Calculations on Ruddlesden-Popper Rb3Cd2Cl7 with HSE06 yield a calculated least direct gap of 4.52 eV and a calculated band gap with spin-orbit coupling of 3.92 eV.
Calculations on Y6GaAl2 (Immm) with r2SCAN yield a volume of 28 Å³ per atom.